{"compound": "amorphous HfO2 with 6.7 OH per nm²", "system": "trichloro(cyclopentadienyl)hafnium adsorbed on a full inhibitor layer of acetylacetone (enol) (bound by Hacac + OH* → C5H7O2* + H2O; 3.3 per nm²), 1.19 nm² cell", "method": "ωB97M-V//r2SCAN+rVV10", "remark": "not checked against measurements; one patch of a glass that a learned potential made", "adsorption energy for molecular (undissociated) adsorption, negative if favourable [eV]": -0.68}
{"compound": "clean TiN(100)", "system": "reaction Ru(EtCp)2 → C14H17Ru* + H* (by C-H scission, on the surface's metal atoms; Ru(EtCp)2 = bis(ethylcyclopentadienyl)ruthenium) at a full inhibitor layer of butanoic acid (bound by nPrCOOH → C4H7O2* + ½ H2; 5.6 per nm²), 1.78 nm² supercell, gas pressure 10 Pa", "method": "transition-state theory on r2SCAN+rVV10", "remark": "not checked against measurements; from a constrained structure, not a true saddle; the final products' energy is unknown; with estimated vibrations", "log10 of net reaction events per site per second at 150 °C, disregarding competing reactions": -48.9, "log10 of net reaction events per site per second at 250 °C, disregarding competing reactions": -39.7, "log10 of net reaction events per site per second at 350 °C, disregarding competing reactions": -33.5}
{"compound": "amorphous SiO2 with 4.1 OH/nm²", "system": "reaction C6H15Si* + H2O → C6H16OSi + H* at a full inhibitor layer of butyl(dimethylamino)dimethylsilane (bound by SiMe2(nBu)(NMe2) + H* → SiC6H15* + C2H7N; 2.1 per nm²), 1.45 nm² supercell, gas pressure 10 Pa", "method": "transition-state theory on ωB97M-V//r2SCAN+rVV10", "remark": "r2SCAN+rVV10 missed its lab check on layers' densities and losses; a higher saddle may lie on the way; one patch of a glass that a learned potential made; the slab has a lower form", "Arrhenius activation energy referenced to the adsorbed state at 250 °C [eV]": 1.43, "log k (base 10, k in s⁻¹) for the surface reaction from the adsorbed state at 250 °C": -1.4, "log10 of the backward rate constant (s⁻¹) at 250 °C": 0.6, "log10 of the reaction probability at 250 °C": -14.6}
{"compound": "pristine W(110)", "system": "reaction Hf(NMe2)4 → Hf(NMe2)3* + NMe2* (Hf(NMe2)4 = tetrakis(dimethylamido)hafnium) at a full inhibitor layer of (dimethylamino)dimethyl(3,3,3-trifluoropropyl)silane (bound by SiMe2(C2H4CF3)(NMe2) → SiC6H13NF3* + CH3*; 1.3 per nm²), 1.48 nm² supercell, gas pressure 10 Pa", "method": "transition-state theory on optB88-vdW//r2SCAN+rVV10", "remark": "not checked against measurements; an unconfirmed saddle; the inhibitors move aside, over an unknown barrier; with estimated vibrations", "log k (base 10, k in s⁻¹) for the surface reaction from the adsorbed state at 250 °C": -2.0}
{"compound": "(2×2) oxygen-covered Ru(0001) surface (¼ ML in threefold hcp sites)", "system": "MoO2Cl2 adsorbed on a full inhibitor layer of (dimethylamino)trimethylsilane (bound by SiMe3(NMe2) → SiC3H9* + C2H6N*; 1.1 per nm²), less one molecule per cell,, slab cell with a surface area of 1.76 nm²", "method": "r2SCAN+rVV10", "minimum Cl(molecule)–Ru(surface) distance [angstrom]": 2.44, "minimum Mo(molecule)–Ru(surface) distance [angstrom]": 2.75, "minimum Mo(molecule)–O(surface) distance [angstrom]": 2.00, "height of the precursor Mo atom above the topmost heavy atom of the undisturbed layer [angstrom]": -1.2, "net Bader charge of the adsorbed molecule [e]": -0.58}